According to hybrid DFT (HSE06), ordered Cd0.8Zn0.2S [No. 160] has a calculated direct band gap of 2.20 eV and a calculated SOC-corrected band gap of 2.18 eV. At the DFT (r2SCAN) level, BaSi4O9 [No. 150] shows a density ρ of 3.98 g/cc, a signed distance to the hull of all other phases (positive above) of 30 meV per atom and a cohesive energy Ec of 6.36 eV per atom. At the hybrid DFT (HSE06) level, AlSi2S [No. 164] shows a magnetization M of 0.00 μB/atom. At the r²SCAN+rVV10 level, interstitial H in LiMgSb [P63mc] shows a binding energy of a single interstitial H atom of -1.21 eV, a relaxation volume Ω_rel of an interstitial hydrogen atom of -4.7 Å^3 and a net cell magnetic moment change ΔM for one added H atom of 0.00 μ_B.